{"formula": "Mg1 N1 Sc2", "sg": "P63/mmc, #194", "case": "(0001) surface", "xc": "RPBE", "adsorption energy of CO calculated with the RPBE functional [eV]": -2.43}
{"formula": "Mg1 Pd6 Sb1", "sg": "P4/mmm, #123", "case": "(201) surface", "xc": "RPBE", "adsorption energy of CO calculated with the RPBE functional [eV]": -1.69}
{"formula": "Ga3 Ir1 Y1", "sg": "Pm-3m, #221", "case": "(110) surface", "xc": "RPBE", "adsorption energy of CO calculated with the RPBE functional [eV]": -1.502}
{"formula": "CsCl-type IrGa", "sg": "Pm-3m, #221", "case": "(110) surface, slab: large", "xc": "RPBE", "adsorption energy of CO calculated with the RPBE functional [eV]": -1.683}
{"formula": "Ge1 Pt1 Sr2", "sg": "P21/m, #11", "case": "(10-1) surface", "xc": "RPBE", "adsorption energy of CO calculated with the RPBE functional [eV]": -1.38}
{"formula": "SmMn6Sn6", "sg": "P6/mmm", "case": "(10-11) surface", "xc": "RPBE", "adsorption energy of CO calculated with the RPBE functional [eV]": -1.33, "adsorption energy of COOH calculated with the RPBE functional [eV]": -0.61, "ΔE_CO* − ΔE_COOH* calculated with RPBE [eV]": -0.71}
{"formula": "Dy1 Li3 Pd8 Sn4", "sg": "P4/mmm, #123", "xc": "RPBE", "adsorption energy of CO calculated with the RPBE functional [eV]": -0.88}
{"formula": "Nb1 W4", "sg": "C2/m, #12", "xc": "RPBE", "remark": "−1.70 eV and −1.91 eV on other faces", "adsorption energy of CO calculated with the RPBE functional [eV]": -1.92}